{"compound": "HCl adsorbed on the mixed aluminum/rhodium-terminated (110) face of RhAl already covered with 8.9 oxygen atoms per square nanometer", "system": "simulation cell of 1.01 nm² in the surface plane", "method": "rev-vdW-DF2", "remark": "the surface itself rearranges; an adsorbed state may be short-lived; only a state on top of the layer, and a chemisorbed one may have been missed; may include a further rebuilding of the surface", "net atoms-in-molecules (AIM) charge of the adsorbate [e]": -0.02, "work-function difference between the surface with and without the adsorbate [eV]": 0.16, "maximum harmonic vibrational wavenumber of the adsorbate [cm⁻¹]": 2321}